clean (110) surface of tungsten, reaction [C2H3O2]* + Mo(NMe2)4 → NMe2* + [C2H3O2]Mo(NMe2)3* (Mo(NMe2)4 = tetrakis(dimethylamido)molybdenum) at a full inhibitor layer of acetic acid (bound by AcOH → C2H3O2* + ½ H2; 7.4 per nm²), less one molecule per cell,, supercell area 1.48 nm², p_gas = 10 Pa by transition-state theory on rev-vdW-DF2//r²SCAN+rVV10 (remark: not checked against measurements; a structure isn't fully relaxed; from a constrained structure, not a true saddle; with estimated vibrations) → lg(k/s⁻¹) for the reaction starting from the adsorbed state, 250 °C -54.7
gaseous Bi(NH2)⁺, doublet, cation of: amidobismuth by ωB97X-D3(BJ) → harmonic vibrational frequency of mode 1 of 6 (ascending order) 584 1/cm, harmonic vibrational frequency of mode 2 of 6 (ascending order) 698 1/cm, harmonic vibrational frequency of mode 3 of 6 (ascending order) 725 1/cm, harmonic vibrational frequency of mode 4 of 6 (ascending order) 1566 1/cm, harmonic vibrational frequency of mode 5 of 6 (ascending order) 3543 1/cm, harmonic vibrational frequency of mode 6 of 6 (ascending order) 3651 1/cm
melt-quenched amorphous InGaZnO4 (quench rate 270 K/ps), O atom (bonded to 2 In and 1 Zn at 1.95 to 2.11 Å), defect-free, melt-quenched sample 5 by HSE06 on r²SCAN geometries (remark: such values missed their lab check; a learned potential made the glass) → nuclear quadrupole coupling constant C_Q of ¹⁷O 4.96 MHz
the gas-phase dissociation Ru(EtCp)Me(CO) → Ru(EtCp)Me + CO by ωB97M-V//ωB97X-D3(BJ) (remark: not checked against measurements; far from the other functionals) → dissociation energy at 0 K 1.77 eV
Ge, P on a lattice site adjacent to B on a lattice site (PGe–BGe), at the measured lattice, charge 0, atom: B with 1 P at 2.06 Å and 3 Ge at 2.17 Å, part of the defect by r²SCAN ΔSCF (remark: such values missed their lab check, which had only other elements; one k-point can split like atoms by about 0.3 eV) → B 1s core-level binding energy shift relative to substitutional B on the Ge site in charge state -1 0.68 eV, initial-state contribution to the B 1s core-level shift relative to substitutional B on the Ge site in charge state -1 0.64 eV, final-state component of the B 1s CLS (vs. B_Ge with q = -1) 0.04 eV
two-atom system of uncharged Na and Cr in free space, interaction energy as a fraction of the bare internuclear repulsion, lowest state identified by scalar-relativistic r²SCAN (remark: not checked against measurements) → screening function of the repulsive pair potential at 0.45 Å 0.0912, screening function of the repulsive pair potential at 0.5 Å 0.0733, screening function of the repulsive pair potential at 0.6 Å 0.0495, screening function of the repulsive pair potential at 0.7 Å 0.0358, screening function of the repulsive pair potential at 0.8 Å 0.0272, screening function of the repulsive pair potential at 0.9 Å 0.0205
gaseous SiMe3(NHtBu), name: (tert-butylamino)trimethylsilane by binary-encounter-Bethe (BEB) theory on Hartree-Fock orbitals with an ωB97M-V threshold (remark: not checked against measurements) → Maxwell-averaged electron ionisation rate coefficient ⟨σv⟩ at Te = 2 eV 5.1e-16 m³/s, Maxwell-averaged electron ionisation rate coefficient ⟨σv⟩ at Te = 3 eV 4.1e-15 m³/s, Maxwell-averaged electron ionisation rate coefficient ⟨σv⟩ at Te = 5 eV 2.9e-14 m³/s, Maxwell-averaged electron ionisation rate coefficient ⟨σv⟩ at Te = 10 eV 1.6e-13 m³/s
fragmentation of surface-bound SiI2N(CH3)2 into surface-bound N(CH3)2 and SiI2 on the Si-terminated (021) plane of C49-type TiSi2 (a shortest, b longest) by RPBE//rev-vdW-DF2 (remark: the saddle has no imaginary mode on a rigid slab; further bonds break past the saddle) → Ea from the adsorbed reactant 0.32 eV